Calculated properties

Compound & Functional & Spacing [Å] \\
\hline
Pd (001)/β-NaFeO2-structured LiGaO$_{2}$ (100) stack & r2SCAN+rVV10 & 1.87 \\
Mo (110)/Hf-terminated orthorhombic perovskite-structured SrHfO$_{3}$ (101) stack & r2SCAN+rVV10 & 1.82 \\
Au (111)/litharge-structured SnO (001) stack & r2SCAN+rVV10 & 2.37 \\
CuZn(110) on TaN(110) (rock salt structure) & r2SCAN+rVV10 & 2.01 \\